Calculated properties

* the reaction Ru(PhEt)(chd)* → Ru(chd)* + PhEt* on Ru(0001) precovered with 7.5 O per nm², 1.59 nm² cell, PhEt: ethylbenzene, chd: 1,3-cyclohexadiene: harmonic transition-state theory on optB88-vdW//rev-vdW-DF2 (remark: the same calculation in rev-vdW-DF2 missed its lab check on clean surfaces' barriers; may be too fast, as any rise to the separated fragments isn't counted) log10 of the forward rate constant in s⁻¹ (200 °C) 0.8, log10 of the forward rate constant in s⁻¹ (300 °C) 3.2, log10 of the forward rate constant in s⁻¹ (400 °C) 4.8
* Ir(CH₂CHCH₂)(CO)₃* → Ir(CH₂CHCH₂)(CO)₂* + CO* on Ir(100): harmonic transition-state theory on RPBE//rev-vdW-DF2 (remark: it probably has a faster way to split) log10 of the forward rate constant in s⁻¹ (200 °C) 12.7, log10 of the forward rate constant in s⁻¹ (300 °C) 12.7, log10 of the forward rate constant in s⁻¹ (400 °C) 12.8, log10 of the backward rate constant in s⁻¹ (300 °C, per site at unit coverages) 6.2, log10 of the reaction probability per collision from the gas (300 °C) 0.0